DFT results

PBEsol on HSE06 geometries gives F on O's site next to a vacancy of Ge in α-quartz GeO2 in P3121 (charge 0, spin 1/2, about C1 symmetry, nucleus: Ge with 4 O at 1.73 to 1.74 Å, 4.39 Å from the atom with the most spin) (remark: the isotropic part lacks core polarization) an isotropic ⁷³Ge hyperfine constant of 1.29 MHz and a ⁷³Ge anisotropic hf coupling A_aniso (A∥ = A_iso + 2A_aniso) of -0.05 MHz.

PBEsol on HSE06 geometries predicts that a substitutional magnesium dopant in diamond-cubic germanium in Fd-3m, no. 227 (at the measured lattice, charge -1, spin 1/2, about Cs symmetry, nucleus: Ge with 4 Ge at 2.44 to 2.46 Å, 6.32 Å from the atom with the most spin, mean of 2 alike) (remark: not fully relaxed; probably depends on the cell's size; sensitive to the k-mesh; the isotropic part lacks core polarization) has an isotropic ⁷³Ge hyperfine constant of -1.00 MHz and a ⁷³Ge anisotropic hf coupling A_aniso (A∥ = A_iso + 2A_aniso) of -1.23 MHz.

r2SCAN on HSE06 geometries gives interstitial manganese in zincblende SiGe in F-43m, no. 216 (an ordered alloy, charge 0, spin 3/2, about C3v symmetry, nucleus: Ge with 4 Si at 2.40 to 2.48 Å and 1 Mn at 2.77 Å, 2.77 Å from the atom with the most spin, mean of 3 alike) (remark: the ground state is unsure; the isotropic part lacks core polarization) an isotropic ⁷³Ge hyperfine constant of -2.82 MHz and a ⁷³Ge anisotropic hf coupling A_aniso (A∥ = A_iso + 2A_aniso) of -0.73 MHz.

DD-PBE0 on HSE06 geometries predicts that the germanium–germanium complex (Ge_Y–Ge_Y) in cubic yttria in Ia-3, no. 206 (charge -1, spin 1/2, on the Y site with 6 O at a mean 2.28 Å and the Y site with 6 O at a mean 2.28 Å, about C1 symmetry, nucleus: Ge with 3 O at 1.78 to 1.87 Å, part of the defect and with the most spin) (remark: this charge is never the stable one; the isotropic part lacks core polarization) has an isotropic ⁷³Ge hyperfine constant of -795 MHz and a ⁷³Ge anisotropic hf coupling A_aniso (A∥ = A_iso + 2A_aniso) of -19.1 MHz.